Computed values

[r2SCAN+D3(BJ)] Ti₂SnSe₆ (space group P-3m1): ρ_calc = 5.417 g/cm3, mean nearest-neighbour (NN) spacing = 2.602 Å, length of lattice vector a = 3.649 Å, cell length c = 18.30 Å, average distance from the Ti site to its 6 nearest neighbors = 2.572 Å